First-principles data

Within DFT (r2SCAN), the Ge_Al–Li_Al pair in w-AlN (ground-state structure at each charge state q) (remark: not checked against measurements) is found to have a relaxation volume (charge -1, Fermi level at the valence band top) of 3.3 Å³, a relaxation volume (charge -1, Fermi level at the conduction band bottom) of -3.4 Å³, a slope of the formation energy with tensile biaxial strain in the (001) plane (charge -1, Fermi level at the valence band top) of -180 meV/%, a slope of the formation energy with tensile strain under uniaxial stress along [100] (charge -1, Fermi level at the valence band top, minimum over orientations) of -65 meV/% and a slope of the formation energy with tensile strain under uniaxial stress along [100] (charge -1, Fermi level at the valence band top, maximum over orientations) of -64 meV/%. A neutral P atom on N's site in H-covered (000-1) surface of GaN (H coverage of 3/4 monolayer, surface supercell of 1.05 nm²) was studied in r²SCAN+rVV10, where its mean length of the P atom's bonds to the host (in the top atomic layer (a covered site)) equals 2.27 Å, its mean length of the P atom's bonds to the host (in the top atomic layer (a threefold site)) equals 2.28 Å, its mean length of the P atom's bonds to the host (in the third atomic layer) equals 2.23 Å and its mean length of the P atom's bonds to the host (in the fifth atomic layer) equals 2.21 Å. An N atom (in C4H13N2O3Si; bonded to 2 C and Si; accepting an H bond from O) of the adsorbed product of the step O-SiH(NMe2)2* + O3 → O-Si(NMe2)2(OOOH)* (earlier: SiH(NMe2)3 binds at O-H and loses NMe2 as HNMe2) on α-cristobalite SiO2(101) surface with 4.9 single silanol groups per nm² (adsorbate coverage of 0.61 per nm²) was studied in r²SCAN+rVV10 (remark: the product may have lower forms), where its bond length N-C equals 1.47 Å, its bond length N-Si equals 1.73 Å, its hydrogen-bond length from H to its acceptor (accepted from O) equals 1.67 Å and its height above the adsorbate-free surface's top heavy atom equals 1.7 Å. V at the Cu(111)/3C-SiC(111) coincidence interface with Si-terminated SiC (areal solute density 1/0.72 nm⁻², commensurate 13:9 surface cells, θ = 13.9°, ε(SiC) = -1.4%, -1.4%) was studied in DFT-PBEsol (remark: not checked against measurements; an idealized interface, with no sites tried inside the SiC), where its segregation energy from a substitutional site in bulk Cu (negative if bound) (most stable site) equals -0.91 eV. Within r²SCAN+rVV10, the reaction N-Ti(NH2)(NMe2)2* + NH3 → N-Ti(NH2)2(NMe2)* + HNMe2 (co-reactant's ligand exchange; following N-H* + Ti(NMe2)4 → N-Ti(NMe2)3* + HNMe2 and then N-Ti(NMe2)3* + NH3 → N-Ti(NH2)(NMe2)2* + HNMe2; the grafted Ti is bonded to one NH of the surface) on β-phase Si3N4(0001) at coverages of 6.0 NH2 nm⁻² and 6.0 NH nm⁻² (periodic cell with a 1.50 nm² cross section) (remark: not checked against measurements) is found to have an adsorption energy before reaction (negative if bound) of -0.35 eV, a reaction energy (from the separated reactants to the separated products) of 0.32 eV, a reaction energy (from the separated reactants to the separated products, at the best site found) of 0.22 eV, a reaction energy (from the separated reactants to the adsorbed products, before desorption) of 0.22 eV and a desorption energy of the gaseous product of 0.10 eV. Within PBEsol on HSE06 geometries, the Si_Zr–Si_Zr pair in baddeleyite (ZrO2) (charge -1, spin 1/2, about C1 symmetry, nucleus: Zr with 7 O at 2.02 to 2.29 Å, 3.26 Å from the atom with the most spin) (remark: hardly checked against measurements for such a metal; this charge is never the stable one; the orbital term is left out, and may be large; the isotropic part lacks core polarization) is found to have an axial ⁹¹Zr hyperfine coupling b (A∥ = a + 2b) of -3.63 MHz. the aqueous oxidation of the Si-Sb bond of SiH2(OH)-SbH2 (a cluster model of antimony-doped silicon) by H2O2 with F⁻ (3 more explicit waters, c(etchant) = 1 mol/L, etchant preassembled, oxidation in multiple steps) was studied in LC-ωPBE-D3(BJ)/SMD//B3LYP-D4 (remark: this method missed its lab check; a structure keeps a stray imaginary mode), where its Gibbs energy of the reactant complex relative to the separated reactants (25 °C) equals 6.8 kJ/mol. Within r²SCAN+rVV10//rev-vdW-DF2, the breakup of surface-bound SiCH3 into surface-bound CH3 and Si fragments on (0001)-oriented, Si/Ti-terminated Ti5Si3 (remark: not checked against measurements; run without spin, with rev-vdW-DF2's change with spin added; the program warned about an electronic state) is found to have a reaction energy (each species adsorbed separately) of -0.60 eV. Within one-shot HSE06 on r²SCAN+rVV10 orbitals and geometries, a free-standing (010) film of 6 cation layers cut from non-polar orthorhombic (Pbcn) HfO2 (indexed on a 4.9 × 5.7 × 5.2 Å cell, with 1 H2O taken up on each face per 25 Å² cell) (remark: the same calculation in r2SCAN+rVV10 missed its lab check; it may have no barrier to the lower form; only metastable) is found to have a surface energy (mean of both faces, relative to the crystal and free H2O at 0 K) of 0.65 J/m2 and an energy change from the bare film (per H2O taken up, negative if favorable) of -1.226 eV. Within hybrid DFT (HSE06), the point defect Ca_Ce in ceria (CeO2) (space group Fm-3m, No. 225) (remark: r2SCAN misplaces the host's 4f levels; the host's gap may be too narrow) is found to have a transition level above valence band (+2/+1) of 0.39 eV, a transition level below conduction band (+2/+1) of 3.24 eV, a transition level above valence band (+1/-2) of 1.30 eV and a transition level below conduction band (+1/-2) of 2.32 eV. The band of the bend of SiH bonded to Ge and two Si (2 modes per cell) at the reacting site after the step AsH3(g) → AsH2* + H* (at two bonded surface atoms (bare Ge and bare Ge)) on otherwise H-covered Si(110) (1.3 nm² cell) was studied in rev-vdW-DF2 (remark: the product may have lower forms), where its harmonic wavenumber (intensity-weighted mean) equals 607 cm-1. An O atom (neighbours Ga at 1.86 Å (which has 4 O), Zn at 2.08 Å (4 O), In at 2.22 Å (4 O), In at 2.31 Å (6 O); 4.06 Å from the defect) at an O vacancy holding one H (charge 0; as H on metal; the missing O was bonded to 1 In and 3 Zn; nearest metals Zn at 1.8 Å, Zn at 2.3 Å, Zn at 2.3 Å, In at 3.1 Å and Zn at 3.6 Å) in non-crystalline In–Ga–Zn oxide with [In]:[Ga]:[Zn] = 2:1:2 was studied in LAK on r²SCAN geometries (remark: not checked against measurements; a learned potential made the glass; this form is never the stable one in HSE06), where its isotropic ¹⁷O hyperfine coupling equals -39.9 MHz, its principal ¹⁷O hyperfine value (smallest in size) equals -29.9 MHz, its principal ¹⁷O hyperfine value (middle in size) equals -30.1 MHz and its principal ¹⁷O hyperfine value (largest in size) equals -59.7 MHz. Intact adsorbed H2O2 on (100)-oriented Si0.5Ge0.5 with a bare surface (tilted dimers, p(2×2) superstructure) (adsorbate coverage of 0.82 per nm²) was studied in r²SCAN on r²SCAN+rVV10 geometries (remark: one random arrangement of the alloy; at best metastable, as a reacted form is lower), where its shift of the vacuum level by the adsorbate (relative to the adsorbate-free surface) equals -0.13 eV. Within harmonic transition-state theory on r²SCAN+rVV10//rev-vdW-DF2, the reaction Al(CH3)2(Cp)* → Al(CH3)2* + (Cp)* on Al-terminated NiAl(100) (remark: the same calculation in rev-vdW-DF2 missed its lab check on barriers; an adsorbate's ring lies on the surface, and has nearly left its metal; no saddle was found on the path) is found to have a log10 of the forward rate constant in s⁻¹ (200 °C) of 13.0, a log10 of the forward rate constant in s⁻¹ (300 °C) of 13.1 and a log10 of the forward rate constant in s⁻¹ (400 °C) of 13.1. gaseous ZnMe(CH2tBu) (name: methyl(neopentyl)zinc) was studied in binary-encounter-Bethe (BEB) theory on G0W0 levels//ωB97X-D3(BJ) (remark: not checked against measurements), where its electron-impact ionization rate coefficient (Maxwellian electrons, kT = 2 eV) equals 4.8e-16 m³/s, its electron-impact ionization rate coefficient (Maxwellian electrons, kT = 3 eV) equals 4e-15 m³/s, its electron-impact ionization rate coefficient (Maxwellian electrons, kT = 5 eV) equals 2.7e-14 m³/s and its electron-impact ionization rate coefficient (Maxwellian electrons, kT = 10 eV) equals 1.4e-13 m³/s. Within harmonic transition-state theory on RPBE//rev-vdW-DF2, H transfer from adsorbed (CH3)3CNH2 to the surface, leaving adsorbed CH3C(CH2)(CH3)NH2, on Ir(111) already bearing 1.9 MeCp ligands per square nanometer (simulation cell of 1.61 nm² in the surface plane) (remark: may be too fast, as any rise to the separated fragments isn't counted; the reactant is unbound in this method, so this means little) is found to have a log10 of the forward rate constant in s⁻¹ (200 °C) of 0.8, a log10 of the forward rate constant in s⁻¹ (300 °C) of 2.8 and a log10 of the forward rate constant in s⁻¹ (400 °C) of 4.2.